Compound	System	Method	Remark	E_LUMO − E_vac of the slab (after the step, any gaseous product desorbed) [eV]
Si(111) surface with each topmost Si atom bonded to one H atom	etch step (*Si)GeCl3 + HCl(g) → *SiH + GeCl4(g) (HCl breaking the last Ge-Si back bond), 1.15 nm² cell	HSE06-D3(BJ)//r2SCAN+rVV10	its k-points omit Γ, so the gap may be too wide	-3.42